DFT results

Within r2SCAN, Ga₄Ir₂RhSr (R-3m) is found to have an average Sr Bader charge of 1.38 e, an average Rh Bader charge of -0.52 e, an average Ir Bader charge of -1.29 e and an average Ga Bader charge of 0.43 e. Mn3NbO8 (Cc) was studied in r2SCAN+U, where its effective mass of electrons equals 8.90 mₑ.